DFT results

Formula	Method	Remark	BDE_298 [kJ/mol]
gas-phase reaction ScCp2(SMe) → ScCp2 + SMe	CCSD(T)//PBE0-D3(BJ)	not checked against measurements	359.3